At the DD-RSH-CAM level, Al4GaAs5 [I-4] shows a calculated bandgap energy of 2.2 eV.

According to DFT (r2SCAN), Ti2Hf2N3 [Imm2] (remark: doubtful: the average over energy may be far from the value at the Fermi level itself, and can even change the other way) has a near-Fermi-level density of states (DOS, window half-width ≈ 0.2 eV) of 0.406 states/eV per atom.

According to hybrid DFT (HSE06), HgMg2N2 [I4/mmm] (remark: doubtful) has a calculated E_g (direct) of 0.519 eV.

At the SevenNet-0 (machine-learned potential) level, PbNa2OTe [P4/mmm] shows a formation energy from the elements of -1.0 eV per atom.

According to DFT (LDA), MgRb2GeTe4 [I-42m] (+1.6% biaxial strain in the (100) plane) has an elastic strain energy of 2.479 meV/atom and a mean biaxial stress (tension positive) of 0.741 GPa.

According to MACE-MPA-0 (machine-learned potential), CaGe [Cmcm] (-1.5% biaxial strain in the (001) plane) has a cell volume per atom of 24 Å3/atom.

At the DFT (r2SCAN) level, BeCaSe2 [Cm] shows an average distance from the Ca site to its 4 nearest neighbors of 2.900 Å.

At the SevenNet-0 (machine-learned potential) level, WC-type ZrSe [P-6m2] shows a formation energy from the elements of -1.2 eV per atom.